DFT results

F solute at the Σ = 27 (115)[1-10] symmetrical tilt boundary in face-centred cubic Cu (substituting for Cu, 3.01 solute atoms per nm²) was studied in r²SCAN (remark: may depend on the cell's size; the solute changed the boundary's structure), where its shortest F-Cu distance equals 2.03 Å, its shortest F-F distance equals 2.53 Å, its Bader charge of the F solute equals -0.74 e and its expansion normal to the boundary, relative to the clean one equals -0.02 Å.